DFT results

Task: estimate the DFT-r2SCAN result for NiAg2Al3 (space group P3m1) (on the lattice of NiAg2In3).
Answer: calculated band gap 0.00 eV

Q: What does DFT-HSE06 give for AsCsNaRb (space group No. 186)?
A: The calculated band gap is 0.71 eV.

Measurements on unstrained ZnSe (wurtzite, P63mc) find a band gap of 2.8 eV (0 K, direct).
Task: estimate the DFT-r2SCAN result for wurtzite ZnSe (space group P63mc) (+1.5% uniaxial strain along [11-20]).
Answer: calculated band gap 1.86 eV

Q: What does DSH give for Cs2TiI3Cl3 (space group Fmm2)?
A: The calculated band gap is 3.31 eV.

Q: What does DFT-HSE06 give for Cl3IIn2KTl (space group No. 6)?
A: The calculated band gap is 2.71 eV.

Q: What does HSE06+D3(BJ) give for C2H6Hg2O6S2 (space group No. 15) (under an applied pressure of 6 GPa)?
A: The calculated band gap is 4.16 eV.

Task: estimate the QSGW result for ordered GeSe0.5Te0.5 (space group No. 8).
Answer: calculated band gap 0.71 eV

Q: What does DFT-HSE06 give for LaNi2Sb2 (space group I4/mmm)?
A: The calculated band gap is 0.00 eV.

Q: What does HISS give for AlGaHf6N (space group No. 156)?
A: The calculated band gap is 0.00 eV.

Q: What does TM give for MnPt2Ni3 (space group Pmmm) (at 4 GPa)?
A: The calculated band gap is 0.00 eV.

Task: estimate the vdW-DF3-opt2 result for NaCdF3 (space group R3c) (on the lattice of NaHgF3).
Answer: calculated band gap 3.34 eV

Q: What does DFT-HSE06 give for Ca2Mo2NO5 (space group No. 123) (in the Sr2Mo2NO5 lattice)?
A: The calculated band gap is 0.00 eV.

Task: estimate the DFT (LDA) result for CSe2 (space group No. 136) (initial structure: P41212).
Answer: calculated band gap 1.34 eV

Task: estimate the DFT-HSE06 result for ordered PbI1.5Br0.5 (space group No. 164).
Answer: calculated band gap 2.25 eV

Q: What does MS-B86bl give for AgCuGa4Ni6 (space group No. 139) (+3% isotropic strain within the (100) plane)?
A: The calculated band gap is 0.00 eV.

Q: What does B3LYP give for As2BiScSe2Te4 (space group No. 6)?
A: The calculated band gap is 1.10 eV.

Q: What does rVV10 give for C18H16Se2 (space group P21/c)?
A: The calculated band gap is 2.38 eV.

Task: estimate the DFT-r2SCAN result for HfPd5 (space group No. 65).
Answer: calculated band gap 0.00 eV

Q: What does mBJ give for Al3O14SbSi2Sr3 (space group No. 150)?
A: The calculated band gap is 6.10 eV.

Q: What does DFT (LDA) give for ordered ZnS0.25Se0.5Te0.25 (space group No. 25) (under an applied pressure of 1 GPa)?
A: The calculated band gap is 1.03 eV.

Task: estimate the GW (G0W0@HSE06) result for CoLiNaS2 (space group No. 8).
Answer: calculated band gap 3.97 eV

Task: estimate the DFT-PBEsol result for Fe3Cu2 (space group R-3m) (remark: not the ground state).
Answer: calculated band gap 0.00 eV

Task: estimate the HSE06+D3(BJ) result for C6F4I2 (space group No. 14).
Answer: calculated band gap 4.03 eV

Task: estimate the DFT-PBEsol result for HfS3Zn (space group No. 148) (under an applied pressure of 6 GPa).
Answer: calculated band gap 1.03 eV